First-principles data

When Ca2ScBiSn2O9 (space group Cmmm, #65) is calculated with MS2 (remark: doubtful: it includes the strain energy of another functional's geometry), the formation energy is -2.31 eV/atom.
We ran SevenNet-0 (machine-learned potential) on Pb2SnMgTe4 (space group R-3m) and found that its formation energy is -0.50 eV/atom.
When Rh3CuAl4 (space group Pmmm, #47) is calculated with DFT (LDA) (remark: doubtful: it includes the strain energy of another functional's geometry), the formation energy is -0.86 eV/atom.
When MoRh2Al5 (space group Cm) is calculated with DFT-HSE06, the formation energy is -0.62 eV/atom.
We ran r2SCAN+rVV10 on TiPt2Se3Te3 (space group P3m1, #156) and found that its formation energy is -0.63 eV/atom.
We ran DFT-PBEsol on Na2FeRuSe6 (space group R-3, #148) and found that its formation energy is -0.26 eV/atom.
We ran DFT-r2SCAN on HfTa4W5 (space group P4/mmm, #123) and found that its formation energy is -0.03 eV/atom.
We ran DFT-r2SCAN on Y5P4S (space group Immm, #71) and found that its formation energy is -2.03 eV/atom.
When MoTiSe4 (space group C2/m, #12) is calculated with SCAN+rVV10 (remark: doubtful: it includes the strain energy of another functional's geometry), the formation energy is -0.81 eV/atom.
We ran MACE-MPA-0 (machine-learned potential) on Y3Co (space group Cmcm) and found that its formation energy is -0.12 eV/atom.
We ran r2SCAN+rVV10 on MnGa2S2Se2 (space group P1, #1) and found that its formation energy is -0.88 eV/atom.
We ran SevenNet-0+D3(BJ) (machine-learned potential) on WMo3S4Te4 (space group P-6m2, #187) and found that its formation energy is -0.61 eV/atom.
We ran DFT-r2SCAN on NbRh6Ga (space group P4/mmm, #123) and found that its formation energy is -0.47 eV/atom.
We ran RPA@PBEsol on ZrCo5 (space group F-43m, #216) (remark: doubtful: it includes the strain energy of another functional's geometry) and found that its formation energy is -0.13 eV/atom.
We ran DFT (LDA) on MgZn7Te8 (space group I-42m) (remark: doubtful: it includes the strain energy of another functional's geometry) and found that its formation energy is -0.30 eV/atom.
We ran PET-OMat-S+D3(BJ) (machine-learned potential) on Na2La2SbCl5 (space group I4/mmm, #139) and found that its formation energy is -1.91 eV/atom.